DFT results

Mo/Cu(110) (single adatom, 1.5% biaxial compression)
functional: r²SCAN+rVV10
remark: functionals disagree on its spin
distance to the closest Cu atom at the transition state for the easiest surface hop: 2.45 Å
hTS of the easiest hop (zero at the clean surface's outermost atom): 1.37 Å
Bader charge at the transition state of the lowest-barrier hop: 0.41 e
adatom local spin magnetic moment, magnitude, by Hirshfeld analysis at the saddle of the minimum-barrier hop: 3.67 Bohr magnetons